formula, method, remark, result
one Xe atom on free-standing graphene with a six-atom hole (one ring) whose 6 rim atoms each carry one H, HSE06-D3(BJ) on r2SCAN+rVV10 geometries, "r2SCAN+rVV10 missed its lab check on the few such cases measured; partly strain, at r2SCAN+rVV10's lattice constant", ΔE (free gas → permeation TS) 4.23 eV; energy barrier Eb for crossing the membrane from the physisorption well 4.46 eV
one Xe atom on free-standing monolayer h-BN with a six-atom hole (one ring) whose 6 rim atoms each carry one H, rev-vdW-DF2 on r2SCAN+rVV10 geometries, "r2SCAN+rVV10 missed its lab check on the few such cases measured; partly strain, at r2SCAN+rVV10's lattice constant", ΔE (free gas → permeation TS) 2.64 eV; energy barrier Eb for crossing the membrane from the physisorption well 2.79 eV
"one molecule of CO on a freestanding graphene monolayer missing one six-membered ring, with one hydrogen atom on each of the 6 pore-edge atoms", RPBE-D3(0) on r2SCAN+rVV10 geometries, "r2SCAN+rVV10 missed its lab check on the few such cases measured; partly strain, at r2SCAN+rVV10's lattice constant", ΔE (free gas → permeation TS) 1.53 eV; energy barrier Eb for crossing the membrane from the physisorption well 1.72 eV
single HCl molecule on freestanding monolayer h-BN with a pore formed by removing one N atom and its three neighbors and replacing the 6 edge atoms with O, HSE06-D3(BJ) on r2SCAN+rVV10 geometries, "r2SCAN+rVV10 missed its lab check on the few such cases measured; partly strain, at r2SCAN+rVV10's lattice constant", ΔE (free gas → permeation TS) 1.69 eV; energy barrier Eb for crossing the membrane from the physisorption well 2.05 eV
one Ar atom on free-standing monolayer h-BN with a divacancy, HSE06-D3(BJ) on r2SCAN+rVV10 geometries, "r2SCAN+rVV10 missed its lab check on the few such cases measured; bonds of the sheet break open; partly strain, at r2SCAN+rVV10's lattice constant", ΔE (free gas → permeation TS) 2.73 eV; energy barrier Eb for crossing the membrane from the physisorption well 2.82 eV
one Ar atom on unsupported monolayer graphene containing a six-atom ring vacancy with substitutional N at its 6 edge sites, rev-vdW-DF2 on r2SCAN+rVV10 geometries, "r2SCAN+rVV10 missed its lab check on the few such cases measured; partly strain, at r2SCAN+rVV10's lattice constant", ΔE (free gas → permeation TS) 0.74 eV; energy barrier Eb for crossing the membrane from the physisorption well 0.87 eV
one H2O molecule on free-standing pristine monolayer InSe, HSE06-D3(BJ) on r2SCAN+rVV10 geometries, "r2SCAN+rVV10 missed its lab check on the few such cases measured; bonds of the sheet break open; partly strain, at r2SCAN+rVV10's lattice constant", ΔE (free gas → permeation TS) 1.72 eV; energy barrier Eb for crossing the membrane from the physisorption well 1.89 eV
"one H2O molecule on free-standing monolayer 1H-WSe2 with two Se vacancies, one in each face and as close as they can be", RPBE-D3(0) on r2SCAN+rVV10 geometries, "r2SCAN+rVV10 missed its lab check on the few such cases measured; one such state, which may not be the lowest", energy relative to the free gas (dissociated and chemisorbed) -1.81 eV
individual Ne atom on an unsupported graphene layer without defects, HSE06-D3(BJ) on r2SCAN+rVV10 geometries, "r2SCAN+rVV10 missed its lab check on the few such cases measured; bonds of the sheet break open; partly strain, at r2SCAN+rVV10's lattice constant", ΔE (free gas → permeation TS) 16.29 eV; energy barrier Eb for crossing the membrane from the physisorption well 16.32 eV
one Ne atom on free-standing pristine monolayer h-BN, r2SCAN+rVV10, r2SCAN+rVV10 missed its lab check on the few such cases measured; bonds of the sheet break open, ΔE (free gas → permeation TS) 11.99 eV; energy barrier Eb for crossing the membrane from the physisorption well 12.04 eV
one NO molecule on free-standing pristine hexagonal bilayer SiO2, r2SCAN+rVV10, r2SCAN+rVV10 missed its lab check on the few such cases measured, "ΔE (free gas → permeation TS) 0.39 eV; adsorption energy (in its physisorption well on the way out, negative if bound) -0.148 eV; adsorption energy (in its physisorption well on the way in, negative if bound) -0.116 eV; energy of the local minimum inside the opening referenced to the gas-phase species -0.196 eV; barrier to pass through the sheet from its deepest physisorption well 0.54 eV; maximum energy along the penetration path relative to the in-pore well 0.59 eV"
one Ar atom on free-standing pristine monolayer InSe, RPBE-D3(0) on r2SCAN+rVV10 geometries, "r2SCAN+rVV10 missed its lab check on the few such cases measured; partly strain, at r2SCAN+rVV10's lattice constant", ΔE (free gas → permeation TS) 5.30 eV; energy barrier Eb for crossing the membrane from the physisorption well 5.37 eV; maximum energy along the penetration path relative to the in-pore well 2.71 eV